We ran RPBE on r2SCAN geometries on a molybdenum-on-titanium substitution in Ti<sub>5</sub>Si<sub>3</sub> (space group P6<sub>3</sub>/mcm) (most stable of the symmetry-inequivalent sites, chemical-potential limits from the pure elements or the onset of spontaneous vacancies, other compounds neglected) (remark: not checked against measurements) and found that its solution energy (Ti-rich, Mo from bulk Mo) is 0.14 eV and its solution energy (Si-rich, Mo from bulk Mo) is -1.06 eV. When the gas-phase reaction PMe2(SH) → PMe2 + SH is calculated with PBE0-D3(BJ), the P-S distance to the leaving ligand in the reactant is 2.125 Å, the total Wiberg-Mayer bond order to the leaving ligand is 0.97, the relaxed force constant of the bond that breaks is 224 N/m, the Bader charge on the leaving ligand in the reactant is -0.41 e and the electronic dissociation energy to unrelaxed fragments is 303 kJ/mol.